Computed values

GGA-PBEsol run on TaNi2B2 (I4/mmm), on the lattice of HfNi2B2 finished: resistivity from phonons at 300 K (in the basal plane) = 26.99 μΩ cm, resistivity from phonons at 300 K (along c) = 10.10 μΩ cm, electron-phonon coupling constant λ = 0.373, electrons' mean free path at 300 K = 6.161 nm
GGA-PBEsol run on Nb2CSb (P63/mmc, no. 194), at the lattice parameters of Hf2CSb finished: resistivity from phonons at 300 K (in the basal plane) = 56.86 μΩ cm, resistivity from phonons at 300 K (along c) = 47.05 μΩ cm, electron-phonon coupling constant λ = 1.027, electrons' mean free path at 300 K = 2.395 nm
r²SCAN run on Zn2Sc2Zr (I4/mmm, no. 139) finished: resistivity from phonons at 300 K (in the basal plane) = 39.98 μΩ cm, resistivity from phonons at 300 K (along c) = 78.07 μΩ cm, electrons' mean free path at 300 K = 4.106 nm
r²SCAN run on Ru7Pt (P-6m2) finished: resistivity from phonons at 300 K (in the basal plane) = 9.801 μΩ cm, resistivity from phonons at 300 K (along c) = 17.02 μΩ cm, electron-phonon coupling constant λ = 0.538, electrons' mean free path at 300 K = 5.728 nm